When O substituting for N (next to 3 Ge) in Ge3Si3N8 [P-6] (1 in 16) is calculated with LAK, the total spin moment per cell is 0.926 μB and the maximum site-projected spin moment is 0.112 μB. We ran PBEsol+U on Mn substituting for Ru in RuGeS [Pmn21] (25% Mn) and found that its total spin moment per cell is 3 μB and its maximum site-projected spin moment is 3.592 μB. When a substitutional Bi impurity at the Se site (site 4 of 4) in trigonal ordered In0.25Ga0.75Se [P3m1] (1 in 16) is calculated with DFT-LDA (remark: doubtful), the total spin moment per cell is 0.000 μB and the maximum site-projected spin moment is 0.000 μB. When Sb substituting for Si (site 2 of 2) in ScSi2TaO8 [I-4m2] (1 in 6) is calculated with GGA-PBE, the total spin moment per cell is 0.999 μB and the maximum site-projected spin moment is 0.187 μB. When a neutral S vacancy defect (site 4 of 4) in monoclinic KCrP2S7 [C2] (33-atom cell) is calculated with GGA-PBEsol, the total spin moment per cell is 9 μB and the maximum site-projected spin moment is 2.852 μB. We ran vdW-DF-cx on a substitutional Mg impurity at the In site in rhombohedral zinc indium gallium oxide Zn3InGaO6 [R3m] (1 in 4) (remark: doubtful: a missing or small moment may come from starting with too little spin, or none) and found that its total spin moment per cell is 0.000 μB and its maximum site-projected spin moment is 0.000 μB. When a substitutional S impurity at the Cl site in hexagonal HCdOCl [P6_3mc] (1 in 8) is calculated with r²SCAN, the total spin moment per cell is 0.999 μB and the maximum site-projected spin moment is 0.453 μB. When Sb substituting for Pb in PbF2 [Fm-3m] (1 in 8) is calculated with r²SCAN, the total spin moment per cell is 0.999 μB and the maximum site-projected spin moment is 0.348 μB. We ran GGA-PBE on a substitutional Ta impurity at the W site in tetragonal ordered W0.5Mo0.5O3 [P4cc] (1 in 4) (remark: doubtful: the moment doesn't fit the electron count, so bands are partly filled on this k-mesh) and found that its total spin moment per cell is 0.531 μB and its maximum site-projected spin moment is 0.061 μB. When a substitutional Sc impurity at the Ca site in tetragonal calcium magnesium fluoride CaMgF4 [P4/mmm] (1 in 4) is calculated with vdW-DF2, the total spin moment per cell is 0.968 μB and the maximum site-projected spin moment is 0.713 μB. We ran rVV10 on a neutral F vacancy defect in rock-salt potassium fluoride (32-atom cell) and found that its total spin moment per cell is 0.985 μB and its maximum site-projected spin moment is 0.018 μB. When Ge substituting for Ga (site 4 of 4) in InGa2N3 [P3m1] (25% Ge) is calculated with AM05 (remark: doubtful), the total spin moment per cell is 0.100 μB and the maximum site-projected spin moment is 0.025 μB.